Computed values

[r2SCAN] Ti2GaC (R3m), +2% uniaxial strain along [1-100], other dimensions held: density of states within about 0.2 eV of the Fermi level = 0.296 states/eV per atom, mean Fermi velocity = 4.749 10⁵ m/s, energy relative to the unstrained cell = 5.360 meV/atom, uniaxial stress, positive in tension = 6.107 GPa
[HSE06] HfFe2Al (Fm-3m), +2% uniaxial strain along [110]: density of states within about 0.2 eV of the Fermi level = 0.097 states/eV per atom, spin polarisation near the Fermi level = -97.66 %, largest spin moment on one atom = 0.732 μB
[r²SCAN+rVV10] monoclinic Pb₂WTiO₆ (C2/m, #12): density of states within about 0.2 eV of the Fermi level = 0.370 states/eV per atom
[OFR2] δ-WN (P-6m2), +2.25% shear strain between [0001] and [1-100]: density of states within about 0.2 eV of the Fermi level = 0.517 states/eV per atom, mean Fermi velocity = 6.946 10⁵ m/s, energy relative to the unstrained cell = 1.869 meV/atom, shear stress = 2.628 GPa
[PBEsol] tetragonal Ru₃Ag₂Cu₂ (I4mm, #107): density of states within about 0.2 eV of the Fermi level = 0.962 states/eV per atom
[LDA] tetragonal U₂Pt₂Sn (P4/mbm, #127): density of states within about 0.2 eV of the Fermi level = 2.864 states/eV per atom, spin polarisation near the Fermi level = 75.31 %, largest spin moment on one atom = 1.600 μB
[LDA] In2Sn (Fm-3m), on the lattice of In2Ge (remark: doubtful): density of states within about 0.2 eV of the Fermi level = 0.200 states/eV per atom
[WC] η-AuSn4 (Ccce), +1% uniaxial strain along [010]: density of states within about 0.2 eV of the Fermi level = 0.450 states/eV per atom
[LDA] rhombohedral Fe₆InSi (R3̄m, #166) (remark: doubtful: the result may owe much to the strain of another method's geometry): density of states within about 0.2 eV of the Fermi level = 0.948 states/eV per atom, spin polarisation near the Fermi level = -36.59 %
[SCAN] hexagonal FeMg₆Ge₂ (P6̄2m, #189), (112̄0)-plane biaxial strain: -4.5%: density of states within about 0.2 eV of the Fermi level = 0.361 states/eV per atom, spin polarisation near the Fermi level = -14.69 %, largest spin moment on one atom = 2.545 μB
[vdW-DF-cx] CaNi4Ga3 (R-3m): density of states within about 0.2 eV of the Fermi level = 0.547 states/eV per atom
[HSE06] monoclinic CaLaY₂Te₄ (P2/m, #10): density of states within about 0.2 eV of the Fermi level = 0.447 states/eV per atom